{"compound": "Rh₃CoCu₆Al₂", "space_group": "Cm, monoclinic", "method": "r2SCAN", "net magnetic moment μ [Bohr magnetons per atom]": 0.23}
{"compound": "Cd₃Pb₅O₈", "space_group": "Cm, monoclinic", "system": "at the lattice parameters of Sr₃Pb₅O₈", "method": "HSE06", "average distance from each atom to its closest neighbor [Å]": 2.185, "average distance from the Cd site to its 6 nearest neighbors [Å]": 2.608}
{"compound": "RuAg2O2F4", "space_group": "C2/m", "system": "-3% biaxial strain in the (010) plane", "method": "PET-OMat-S (machine-learned potential)", "remark": "doubtful: it relaxed to a cell whose proportions differ from the given one's by over 8%", "mean atomic volume [Å³/atom]": 18.0}
{"compound": "Ti3InN", "space_group": "Pm-3m", "method": "MS2", "calculated band gap [eV]": 0.00}
{"compound": "Sr₂TaNO₃", "space_group": "Immm, orthorhombic", "system": "(001)-plane biaxial strain: +3%", "method": "PBEsol", "mean atomic volume [Å³/atom]": 15.1}
{"compound": "C₁₇H₁₃F₃O₅S", "space_group": "P-1, triclinic", "system": "under 2 GPa pressure", "method": "DD-r²SCANH", "calculated direct gap Eg,dir [eV]": 3.437}
{"compound": "MgAgP", "space_group": "P4/nmm", "method": "PET-OMat-S (machine-learned potential)", "softest optical mode frequency at q = 0 (negative if unstable) [1/cm]": 58.85}
{"compound": "Mg2LaNi", "space_group": "Cmcm", "method": "revTPSS", "calculated band gap [eV]": 0.00}